KMo2F7 in P2/m by r2SCAN -> net spin moment 0.00 μB/atom
orthorhombic MnK₂O₃ in No. 63 by r2SCAN+U -> net spin moment 0.00 μB/atom
trigonal SnLi₂F₆ in No. 162 by r2SCAN+rVV10 -> density 4.36 g/cm³, formation energy ΔEcp relative to the most competing phases -82 meV atom⁻¹, E_coh per atom 4.37 eV per atom
trigonal RhNaSe₂ in No. 164 by PBEsol -> density 5.85 g/cm³